First-principles data

Crystal & Symmetry & Case & Method & Remark & Result \\
\hline
fluorinated rutile SnO2(110) (4.7 nm⁻² terminal F, 4.7 nm⁻² bridging F) & - & etch step *SnF2 + HCl(g) → *SnF2-Cl + H (on 1 O) (HCl splitting its H-Cl bond), site Sn initially bonded to O at 2.02, 2.02, 2.03, 2.03 Å and F at 2.08, 2.08 Å, 1.29 nm² cell & rev-vdW-DF2//r2SCAN+rVV10 & not checked against measurements; may be too low, as electrons may enter the slab's coarsely sampled conduction band; sensitive to the slab's thickness & adsorption energy before reaction (negative if bound) -0.27 eV \\
SiCl_ad on the mixed Co–Si termination of CoSi(100) already covered by Si adatoms at an areal density of 13.7 nm⁻² & - & slab cell with a surface area of 1.17 nm² & rev-vdW-DF2 & this method missed its lab check on clean surfaces; the surface itself rearranges & formation energy (against SiH4(g), HCl(g) and H2(g)) -1.49 eV; change in adsorption energy from the clean surface (positive if weaker) 0.03 eV \\
Ca(C3H2O4)(OH)(H2O)5⁻ (aq) & - & capped trigonal prismatic, singlet, ligand bound by 1 carboxyl O; ligand, in any protonation state: malonate & ωB97M-V/SMD//B3LYP-D4 with 12 explicit outer waters & - & total intrinsic atomic orbital charge on the outer waters -0.38 e \\
non-crystalline In–Ga–Zn oxide with [In]:[Ga]:[Zn] = 2:1:2 & - & O atom (bonded to 3 In and 1 Zn; 3.13 Å from the defect) at interstitial H (charge -1; as a hydroxyl; nearest metals Zn at 2.6 Å, In at 2.6 Å, In at 2.9 Å, In at 2.9 Å and In at 3.0 Å) & DFT-r2SCAN & not checked against measurements; a learned potential made the glass; it may ionize in a larger cell; metals trap two of the electrons, and in HSE06 such forms are almost never as stable as charge +1; without the cell's charged background, about 0.2 eV higher per unit of positive charge; with the core hole its sign may differ & initial-state O 1s binding-energy shift (relative to its element's mean in the defect-free film) -0.18 eV; initial-state O 1s binding-energy shift (relative to the same atom without the defect) -0.33 eV \\
the reaction Ir(acac)(CO)2* → Ir(CO)2* + acac* on Ir(211) precovered with 5.5 H per nm² & - & 1.82 nm² cell, acac: acetylacetonate & harmonic transition-state theory on r2SCAN+rVV10//rev-vdW-DF2 & the same calculation in rev-vdW-DF2 missed its lab check on clean surfaces' barriers; may be too fast, as any rise to the separated fragments isn't counted & log10 of the reaction probability per collision from the gas (300 °C, if the layer doesn't block it) 0.0 \\
hydroxylated (-111) surface of monoclinic HfO2 with 2.3 terminal and 2.3 bridging OH groups per nm² & - & Cr atom (in C5CrO5; bonded to 5 C, and to O of the surface) of the adsorbed product of the step Cr(CO)6 → Cr(CO)5* + CO, adsorbed at a surface density of 0.76 × 10¹⁴ per cm² & r2SCAN on r2SCAN+rVV10 geometries & the product may have lower forms & Bader charge of Cr (ground state) 1.27 e; Bader charge of Cr (with the core hole, counting its charge) 1.07 e; adsorbate's gain of Bader electrons with the core hole (which overstates the charge transfer) 0.17 \\
K on W's site in amorphous WSi2 & - & mean over sites & DFT-r2SCAN & a learned potential made the glass & Bader charge of K 0.60 e; Bader volume of K 14.5 Å³; magnetic moment of K 0 μB; distance from K to its nearest atom 2.70 Å \\
α-cristobalite SiO2(101) with 4.9 single silanols per nm² & - & band of the symmetric N-C stretch of CH2 bonded to C and N (mixed with the rock of CH3 bonded to C; C-C stretch of CH3 bonded to C; one mode per cell) at the reacting site after the step O-H* + Hf(NEt2)4 → O-Hf(NEt2)3* + HNEt2, 1.6 nm² cell & rev-vdW-DF2 & such values missed their lab check in r2SCAN+rVV10; the product may have lower forms & harmonic wavenumber 834 cm-1 \\
diamond cubic silicon & - & In–O defect pair (In(Si)–O(i)), total spin moment of 0 μB in the +1 charge state and 1 μB in the 0 charge state & DFT-r2SCAN & one charge would lose its carrier to a band; such values missed their lab check & emission width at 0 K (electron capture at charge +1) 0.15 eV \\
Si0.5Ge0.5(100) with every Si–Ge dimer saturated by OH (on Si) and H (on Ge), adjacent dimers in a row oppositely oriented & - & C atom (in C8H25HfN4; bonded to 3 H and N; C-N 1.44 Å; one of 6 alike) of reacted Hf(NMe2)4 (turned into C8H25HfN4 (with H from the slab, on O)), adsorbed at a surface density of 0.82 × 10¹⁴ per cm² & HSE06 ΔSCF on r2SCAN+rVV10 geometries & its lab check passed, but had no case like this; one random arrangement of the alloy; other products may be lower & core-level C 1s binding energy (from the vacuum level of the adsorbate-free surface, calibrated to one measured line) 290.27 eV \\
the reaction (CH3)2NNH2* → N(CH3)2* + NH2* on Rh(111) precovered with 1.9 acac per nm² & - & 1.57 nm² cell, acac: acetylacetonate & harmonic transition-state theory on r2SCAN+rVV10//rev-vdW-DF2 & the same calculation in rev-vdW-DF2 missed its lab check on clean surfaces' barriers; any barrier to entering the layer is left out; the slab's lower magnetic state isn't used; may be too fast, as any rise to the separated fragments isn't counted & log10 of the reaction probability per collision from the gas (300 °C, if the layer doesn't block it) 0.0 \\
Fe adatom at a close-packed Au(100) step & - & - & DFT-PBEsol & the same calculation in r2SCAN+rVV10 missed its lab check on barriers & hopping barrier on the upper terrace 1.104 eV; hopping barrier along the step's foot 0.660 eV; barrier for descending the step by a hop, from its upper edge 1.332 eV; Ehrlich-Schwoebel barrier by a hop (descent saddle less terrace saddle) 0.276 eV; barrier for descending the step by exchange, from its upper edge 0.311 eV; Ehrlich-Schwoebel barrier by exchange (descent saddle less terrace saddle) -0.746 eV \\
4L GaS (AbbA BccB CaaC AccA stacking) & - & site order: bottom to top, uppercase = anion & rev-vdW-DF2 & not checked against measurements & valence band maximum relative to the vacuum above -5.935 eV; conduction band minimum relative to the vacuum above -4.184 eV \\
fluorinated monoclinic HfO2(-111), with 18.3 F per nm² & - & reaction Hf(NH2)3* + F* → Hf vacancy + HfF(NH2)3(g) at a top Hf atom (originally bonded to 6 F; already out on the surface, 6.3 Å from its lattice site), in a rebuilt form of the surface, 1.31 nm² cell & RPBE//r2SCAN+rVV10 & not checked against measurements; the surface has many rebuilt forms, and lower ones may exist; the surface is metastable, as it has a lower form & desorption energy of the etch product 0.76 eV \\
Si-H bond cleavage in Si(OSiH3)(SiH3)2-H (cluster model of Si native oxide) by aqueous NH2O⁻ & - & plus 3 explicit H2O, etchant conc. 1 M, proceeding associatively & ωB97M-V/C-PCM//B3LYP-D4 & this method missed its lab check & Gibbs energy of the first transition state relative to the separated reactants (Si-O forms and H transfer, 25 °C) 8.8 kJ/mol; Gibbs energy of the intermediate relative to the separated reactants (adduct, 25 °C) -27.6 kJ/mol; Gibbs energy of the second transition state relative to the separated reactants (Si-H breaks and H transfer, 25 °C) 49.3 kJ/mol; Gibbs energy of the product complex relative to the separated reactants (25 °C) -91.1 kJ/mol \\
GaAlAs2 (P-4m2) with Te on 3.12% of the As sites (6.8×10²⁰ cm⁻³) & - & ordered alloy, periodic array of neutral dopants, at the undoped r2SCAN lattice, no spin-orbit coupling & LAK on r2SCAN geometries & the same calculation in HSE06 missed its lab check & calculated change in the band gap on doping (between the host-like band edges) 0.002 eV \\
hafnon (hafnium silicate) & - & B–Ti defect pair (B(Si)–Ti(Hf)), charge 0, spin 1/2, about Cs symmetry, nucleus: O with 1 Si at 1.64 Å, 1 Ti at 2.02 Å and 1 Hf at 2.31 Å, 2.84 Å from the atom with the most spin, mean of 2 alike & DFT-HSE06 & a lower, rearranged state exists & principal ¹⁷O hyperfine value (smallest in size) -0.63 MHz; principal ¹⁷O hyperfine value (middle in size) -0.93 MHz; principal ¹⁷O hyperfine value (largest in size) -9.85 MHz; core-polarization part of the isotropic ¹⁷O hyperfine coupling 2.34 MHz \\
cubic cobalt disilicide & Fm-3m, #225 & Os atom occupying a Si lattice site (Os(Si)) & optB86b-vdW on r2SCAN geometries & not checked against measurements & solution energy (against bulk Os and bulk Si) 1.03 eV \\
beta-gallium oxide & C2/m, #12 & Fe–Mg defect pair (Fe(Ga)–Mg(Ga)), charge +1, spin 3/2, on the Ga site with 6 O at a mean 2.00 Å and the Ga site with 6 O at a mean 2.00 Å, about C1 symmetry, nucleus: Mg with 6 O at 1.97 to 2.20 Å, part of the defect, 3.08 Å from the atom with the most spin & DFT-HSE06 & the ground state is unsure; the isotropic part lacks core polarization & principal ²⁵Mg hyperfine value (smallest in size) -0.40 MHz; principal ²⁵Mg hyperfine value (middle in size) -0.40 MHz; principal ²⁵Mg hyperfine value (largest in size) -1.13 MHz \\
cubic cobalt aluminide & Pm-3m, #221 & (110)[001] shear superimposed on a constant hydrostatic tensile stress of 2 GPa, other stress components relaxed, stress and strain relative to the hydrostatic state & DFT-PBEsol & - & true shear stress (at 1.4% shear strain) 2.06 GPa; true shear stress (at 3.5% shear strain) 5.09 GPa; true shear stress (at 7% shear strain) 9.82 GPa; true shear stress (at 10.5% shear strain) 14.0 GPa; true shear stress (at 14% shear strain) 17.2 GPa; true shear stress (at 17.5% shear strain) 19.6 GPa \\
bixbyite In2O3 & Ia-3 & Si on O's site, charge +4, Si relaxed off the site, like an interstitial beside a vacancy, no free-carrier scattering, 1e20 defects/cm³ & PBEsol (partly with r2SCAN force constants) + T-matrix and Boltzmann transport & the same calculation in r2SCAN missed its lab check on dopants that give free carriers & mean phonon-defect scattering rate from the mass change alone (0.5 THz) 0.00019 ns⁻¹; mean phonon-defect scattering rate from the mass change alone (1 THz) 0.0029 ns⁻¹; mean phonon-defect scattering rate from the mass change alone (1.5 THz) 0.014 ns⁻¹; mean phonon-defect scattering rate from the mass change alone (2 THz) 0.047 ns⁻¹; mean phonon-defect scattering rate from the mass change alone (3 THz) 0.16 ns⁻¹; mean phonon-defect scattering rate from the mass change alone (4 THz) 0.21 ns⁻¹ \\
reaction Ni(CH2CHCH2)(Cp)* → Ni(CH2CHCH2)* + (Cp)* on Ni/Si-terminated NiSi(111) precovered with 2.6 H per nm² & - & slab cell with a surface area of 1.16 nm² & harmonic transition-state theory on r2SCAN+rVV10//rev-vdW-DF2 & the same calculation in rev-vdW-DF2 missed its lab check on clean surfaces' barriers; the barrier may be too high, as the path starts above the reactants' lowest state; the layer rearranges into a higher form than its reference, and a lower one may exist; DFT didn't follow the whole path; may be too fast, as any rise to the separated fragments isn't counted & log10 of the reaction probability per collision from the gas (300 °C, if the layer doesn't block it) 0.0 \\
otherwise clean Ge(001)-2×1 & - & reaction CH3* → CH2* + H* (decomposition of an adsorbed fragment; the group's H moves to a surface Ge atom that is three or more bonds from its site) at the two atoms of one dimer (Ge-CH3 and Ge-H), 2.56 nm² cell & r2SCAN+rVV10 & other bonds change too & zero-point correction to the reaction energy -0.09 eV \\
non-crystalline In–Ga–Zn oxide with [In]:[Ga]:[Zn] = 2:1:1 & - & random O atom, pristine & r2SCAN with a full core hole & such values missed their lab check; a learned potential made the glass & onset of the O K-edge absorption (where the cross-section reaches 0.25 Mb, with 1 eV broadening, calibrated to ZnO's measured peak, mean over 64 sites) 531.87 eV; onset of the O K-edge absorption (where the cross-section reaches 0.25 Mb, with 1 eV broadening, calibrated to ZnO's measured peak, lowest of 64 sites) 530.88 eV; onset of the O K-edge absorption (where the cross-section reaches 0.25 Mb, with 1 eV broadening, calibrated to ZnO's measured peak, highest of 64 sites) 533.05 eV; scatter (1σ) of the onset of the O K-edge absorption (over 64 sites) 0.44 eV; onset of the O K-edge absorption (where the cross-section reaches 0.25 Mb, with 1 eV broadening, calibrated to ZnO's measured peak, mean over the 7 sites where it's bonded to 2 In and 1 Ga) 531.85 eV; onset of the O K-edge absorption (where the cross-section reaches 0.25 Mb, with 1 eV broadening, calibrated to ZnO's measured peak, mean over the 8 sites where it's bonded to 2 In, 1 Ga and 1 Zn) 532.01 eV \\